crystal & space group & theory & volume [Å3/atom] \\
\hline
Zr$_3$Sc$_4$As$_3$ & P6$_3$mc & DFT-PBE & 20.7 \\